r²SCAN gives Ta2V3Os3 [C2] (no spin) a V/N of 15 Å³ per atom.
r²SCAN predicts that NaInCr4Te8 [F-43m] has a V/N of 29 Å³ per atom.
r²SCANh gives La3BiO2S4 [P4/nmm, no. 129] a theoretical minimum vertical gap between the valence and conduction bands of 1.13 eV, a calculated density of 5.52 g/cm³ and an E_compound − E_competing phases of 58 meV atom⁻¹.
r²SCAN predicts that CrVN2 [P6_3/mmc, no. 194] has a calculated density of 6.25 g/cm³, an E_compound − E_competing phases of 80 meV atom⁻¹, a cohesive energy of the solid of 5.46 eV per atom and a DOS(EF) of 0.09 per eV per atom.
GGA-PBE predicts that orthorhombic antiperovskite Ca3GeO [Pnma, no. 62] has a calculated density of 3.26 g/cm³, an E_compound − E_competing phases of -14 meV atom⁻¹ and a cohesive energy of the solid of 4.08 eV per atom.
HSE06 gives BeP2O6 [C2, no. 5] a theoretical minimum vertical gap between the valence and conduction bands of 8.42 eV.
r²SCAN gives FeGe [I-4m2, no. 119] a calculated density of 7.01 g/cm³, an E_compound − E_competing phases of 389 meV atom⁻¹, a cohesive energy of the solid of 3.93 eV per atom and a DOS(EF) of 0.47 per eV per atom.
r²SCAN gives MoCr2Co2Be18 [Fd-3m, no. 227] a V/N of 9 Å³ per atom.
r²SCAN predicts that KLu(SO4)2 [C2, no. 5] has a heat of formation of -2.2 eV per atom.
HSE06 predicts that Mn3(BO3)2 [Cc, no. 9] has a net magnetization of 0.0 Bohr magnetons per atom.
r²SCAN+rVV10 predicts that Cs2SrCaBr6 [P2_1/c, no. 14] has a net magnetization of 0.0 Bohr magnetons per atom.
r²SCAN+rVV10 gives AgNbSe2 [P63mc] a heat of formation of -0.7 eV per atom.